First-principles data

a Ge dangling bond (backed by three O) near the interface of GeO2 on Ge(001), 3.6 Å into the amorphous GeO2 from interface 2 by r²SCAN (remark: one site in one model; one charge is only metastable; the same calculation in HSE06 missed its lab check) -> energy of the 0/-1 charge transition level above the valence-band maximum of germanium 0.34 eV